{"compound": "Zn(AsF6)F", "space_group": "Imma", "method": "DFT (r2SCAN)", "bulk elastic modulus [GPa]": 18}
{"compound": "PdIr2F9", "space_group": "P321", "method": "DFT (r2SCAN)", "saturation magnetization [T]": 0.21, "spin polarisation P(E_F) [%]": -99}
{"compound": "EuHf(SO4)3", "space_group": "R3c", "method": "DFT (r2SCAN)", "size of the Hf NMR quadrupolar coupling C_Q [MHz]": 220, "highest ν_NQR(Hf) [MHz]": 47.1, "sulfur electric field gradient (V_zz) [×10²¹ V/m²]": -4.02, "asymmetry parameter η of the S EFG tensor": 0.39, "size of the S NMR quadrupolar coupling C_Q [MHz]": 6.75, "highest ν_NQR(S) [MHz]": 3.46}
{"compound": "Ca3Cu2O4F2", "space_group": "I4/mmm", "method": "r²SCAN+U", "average net Bader charge per Ca atom [e]": 1.61, "average net Bader charge per Cu atom [e]": 1.09, "average net Bader charge per O atom [e]": -1.32, "average net Bader charge per F atom [e]": -0.87}
{"compound": "AgCuSnF6", "space_group": "P-31c", "method": "DFT (r2SCAN)", "first-neighbor distance r(Sn–F) [angstrom]": 1.99, "first-neighbor distance r(Cu–F) [angstrom]": 2.22, "first-neighbor distance r(Ag–F) [angstrom]": 2.47}
{"compound": "Fr5Ce2F12", "space_group": "C2/m", "method": "hybrid DFT (HSE06)", "calculated band-gap energy [eV]": 0.16}
{"compound": "Ba3Lu2TcO9", "space_group": "P-3m1", "method": "DFT (r2SCAN)", "formation energy from the elements [eV/atom]": -3.02}
{"compound": "Ba2PrRuO6", "space_group": "Fm-3m", "system": "99Ru Mössbauer spectrum", "method": "DFT (r2SCAN)", "Ru isomer shift relative to Ru metal [mm/s]": 0.11, "e²qQ for Ru [mm/s]": 0.00, "ruthenium electric field gradient (V_zz) [×10²¹ V/m²]": 0.029, "asymmetry parameter η of the Ru EFG tensor": 0.00}
{"compound": "InTeS", "space_group": "P21/c", "method": "r²SCAN+rVV10", "first-order pressure coefficient of the electronic gap [meV/GPa]": -141, "calculated volume deformation potential of the band gap a_V [eV]": 4.97, "incompressibility K [GPa]": 35.3}
{"compound": "Cu2ZnF8", "space_group": "P4/mcc", "method": "DFT (r2SCAN)", "formation energy from the elements [eV/atom]": -1.79}
{"compound": "PrPS", "space_group": "Pnma", "method": "DFT (r2SCAN)", "conduction-band effective mass along b [m0]": 0.30, "electron effective mass along the a axis [m0]": 0.31, "electron mass parallel to the c-axis [m0]": 0.40}
{"compound": "HfGeVO6", "space_group": "P4_2nm", "method": "r²SCAN+U", "ratio of bulk modulus to shear modulus": 1.95, "longitudinal speed of sound [km s⁻¹]": 7.55, "transverse elastic wave velocity v_t [km s⁻¹]": 4.17, "Debye velocity [km s⁻¹]": 4.65, "Debye temperature θ_D [K]": 631, "minimum lattice thermal conductivity κ_min [W/(m·K)]": 1.8}
{"compound": "LaNiRhSi2", "space_group": "I-4m2", "method": "DFT (r2SCAN)", "mean Bader basin volume V_Bader of La [Å3]": 20.1, "mean Bader basin volume V_Bader of Ni [Å3]": 13.9, "mean Bader basin volume V_Bader of Rh [Å3]": 19.4, "mean Bader basin volume V_Bader of Si [Å3]": 15.9}
{"compound": "CsCoRuF6", "space_group": "P-1", "method": "r²SCAN+U", "saturation magnetization [T]": 0.16}
{"compound": "C3HO6Tb", "space_group": "Pnma", "method": "hybrid DFT (HSE06)", "remark": "4f levels left out", "calculated E_g^dir [eV]": 5.04}
{"compound": "K2SeS2", "space_group": "Cmc2_1", "method": "r²SCAN+rVV10", "effective mass of electrons [m0]": 0.58}
{"compound": "Y2MgPd2", "space_group": "P4/mbm", "method": "DFT (r2SCAN)", "N(E_F) [per eV per atom]": 0.71}
{"compound": "SrZnGa", "space_group": "Imm2", "method": "DFT (r2SCAN)", "C44 [GPa]": 30.3, "C55 [GPa]": 43.9, "C66 [GPa]": 27.4}
{"compound": "KUSiO5(OH)", "space_group": "P2_1", "method": "DFT (r2SCAN)", "per-atom electron population of the occupied H(1s) states": 0.3, "band center ε_1s − E_VBM of occupied H states [eV]": -6.80, "per-atom electron population of the occupied Si(3p) states": 0.9, "band center ε_3p − E_VBM of occupied Si states [eV]": -3.96, "per-atom electron population of the occupied O(2p) states": 4.8, "band center ε_2p − E_VBM of occupied O states [eV]": -2.35}
{"compound": "Ce2US5", "space_group": "Pnma", "method": "DFT (r2SCAN)", "hole mass along the b-axis [m0]": 4.8, "c-axis hole mass m_h,c [m0]": 16}
{"compound": "MgPtZn4", "space_group": "P6/mmm", "method": "DFT (r2SCAN)", "unscreened plasma energy of the conduction electrons [eV]": 7.10, "lowest unscreened intraband plasma energy over electric-field directions [eV]": 5.74, "lowest plasmon energy [eV]": 13.03, "plasmonic figure of merit −ε′/ε″ at 633 nm": 0.65, "solar absorptance of an opaque sample [%]": 28, "VLT (10 nm film) [%]": 20}
{"compound": "Y2MgSn2", "space_group": "Immm", "method": "DFT (r2SCAN)", "calculated band-gap energy [eV]": 0.00}
{"compound": "TiMo8", "space_group": "I4/mmm", "method": "DFT (r2SCAN)", "titanium electric field gradient (V_zz) [×10²¹ V/m²]": -0.57, "asymmetry parameter η of the Ti EFG tensor": 0.00, "size of the Ti NMR quadrupolar coupling C_Q [MHz]": 3.38, "highest ν_NQR(Ti) [MHz]": 0.725}
{"compound": "Ag3Au2Ga", "space_group": "Pmm2", "method": "DFT (r2SCAN)", "first-neighbor distance r(Ag–Ga) [angstrom]": 2.63, "d_NN(Ag–Ag) [angstrom]": 2.70, "d_NN(Au–Au) [angstrom]": 2.81}
{"compound": "Ta2PtSe4S2", "space_group": "C2/m", "method": "r²SCAN+rVV10", "size of the S NMR quadrupolar coupling C_Q [MHz]": 12.5, "highest ν_NQR(S) [MHz]": 6.84}
{"compound": "Ti4CuSnN2", "space_group": "P-6m2", "method": "DFT (r2SCAN)", "per-atom electron population of the occupied Ti(3d) states": 2.8, "occupied Ti 3d band centre relative to E_F [eV]": -2.58, "per-atom electron population of the occupied Cu(3d) states": 9.7, "occupied Cu 3d band centre relative to E_F [eV]": -3.09, "per-atom electron population of the occupied Sn(5s) states": 1.4, "occupied Sn 5s band centre relative to E_F [eV]": -8.30}
{"compound": "C4N2S2BrCl", "space_group": "Pnma", "method": "r²SCAN+rVV10", "formation energy from the elements [eV/atom]": 0.28}
{"compound": "Ba7Ca2Mn3V2O20", "space_group": "R-3m", "method": "r²SCAN+U", "per-atom electron population of the occupied Ba(5p) states": 5.9, "band center ε_5p − E_VBM of occupied Ba states [eV]": -11.11, "per-atom electron population of the occupied Mn(3d) states": 4.8, "band center ε_3d − E_VBM of occupied Mn states [eV]": -3.46, "per-atom electron population of the occupied V(3d) states": 3.0, "band center ε_3d − E_VBM of occupied V states [eV]": -4.51}
{"compound": "Ba2Pd4Bi3As", "space_group": "P-4m2", "method": "r²SCAN+rVV10", "Ba 5d projected DOS at the Fermi level (states/eV per Ba atom)": 0.49, "Pd 4d projected DOS at the Fermi level (states/eV per Pd atom)": 0.36, "Bi 6s projected DOS at the Fermi level (states/eV per Bi atom)": 0.029, "Bi 6p projected DOS at the Fermi level (states/eV per Bi atom)": 0.68, "As 4s projected DOS at the Fermi level (states/eV per As atom)": 0.10, "As 4p projected DOS at the Fermi level (states/eV per As atom)": 0.45}
{"compound": "La4NiGe2", "space_group": "P2_1/m", "method": "DFT (r2SCAN)", "per-atom electron population of the occupied La(5d) states": 2.1, "occupied La 5d band centre relative to E_F [eV]": -1.75, "per-atom electron population of the occupied La(4f) states": 0.2, "occupied La 4f band centre relative to E_F [eV]": -1.40, "per-atom electron population of the occupied Ni(3d) states": 8.8, "occupied Ni 3d band centre relative to E_F [eV]": -2.31}
{"compound": "Na2Cd2F7", "space_group": "Cmmm", "method": "DFT (r2SCAN)", "Cd 4d projected DOS at the Fermi level (states/eV per Cd atom)": 0.51, "F 2p projected DOS at the Fermi level (states/eV per F atom)": 0.90}
{"compound": "ThRh2Ga", "space_group": "P63/mmc", "method": "DFT (r2SCAN)", "unscreened plasma energy of the conduction electrons [eV]": 4.07, "lowest unscreened intraband plasma energy over electric-field directions [eV]": 3.49, "lowest plasmon energy [eV]": 14.45, "solar absorptance of an opaque sample [%]": 42, "VLT (10 nm film) [%]": 22, "spectral extent of optical hyperbolicity [eV]": 0.00}